Calculated properties

compound & symmetry & functional & bulk modulus B0 [GPa] \\
\hline
Ca4TeSF4 & C2/m & GGA-PBEsol & 44 \\
Al3TaNi2 & Cmmm, orthorhombic & HSE & 161 \\
NaAuI2 & P63/mmc & GGA-PBEsol & 10 \\
Pb3Sb2S4Te2 & R-3m & rVV10 & 43 \\
Y3MgN & Pm-3m, cubic & HSEsol & 78 \\
AuLiSrGeS2Se2 & P1, triclinic & HISS & 34 \\
VTa2TiC2 & Pm, monoclinic & GGA-PBEsol & 231 \\
Ba3CdN2O & P4/mmm & GGA-PBEsol & 62 \\
FeRhSi2 & P4/mmm & MACE-MPA-0 (machine-learned potential) & 278 \\
SnPt4Zr & F-43m, cubic & GGA-PBEsol & 211 \\
NiGe & P213 & PET-OMAD-S (machine-learned potential) & 144 \\
Mo2WTaP4 & Fmm2, orthorhombic & PET-OMat-S (machine-learned potential) & 208 \\
TiHfSe3Te & P3m1, trigonal & r2SCAN+D3(BJ) & 33 \\
ZnSrBaTeO6 & F-43m, cubic & LDA+U & 149 \\
IrRuCaAs2 & I-4m2, tetragonal & PET-OMAD-S (machine-learned potential) & 91 \\
InAlMg6 & P4/mmm, tetragonal & PET-OMat-S (machine-learned potential) & 40 \\